Simulation summary

B3LYP-D4/C-PCM run on the second transition state in the aqueous cleavage of the B-O bond of B(OH)2-OSi(OH)3 (a cluster model of borosilicate glass) by HF, 2 further explicit waters, etchant at 1 mol/L, associative path; at this point: H transfer finished: B–O_LG distance (LG: leaving group) = 1.559 Å, magnitude of the imaginary wavenumber = 263 1/cm
B3LYP-D4/C-PCM run on the second transition state in the aqueous cleavage of the B-O bond of BF2-OSi(OH)3 (a cluster model of borosilicate glass) by H2F3⁻, 3 further explicit waters, etchant at 1 mol/L, associative path; at this point: H transfer finished: B–O_LG distance (LG: leaving group) = 1.538 Å, magnitude of the imaginary wavenumber = 46 1/cm